According to PBEsol on HSE06 geometries, the Cl-N pair (ClO–NO) in monoclinic ZrO2 (P21/c) (charge +3, spin 1/2, on the O site with 3 Zr at a mean 2.09 Å and the O site with 3 Zr at a mean 2.09 Å, about C1 symmetry, nucleus: Zr with 6 O at 2.07 to 2.34 Å and 1 N at 2.26 Å, 2.26 Å from the atom with the most spin) (remark: the isotropic part is numerically unsure by about 3 MHz; the isotropic part lacks core polarization) has an isotropic ⁹¹Zr hyperfine coupling a of 4.65 MHz.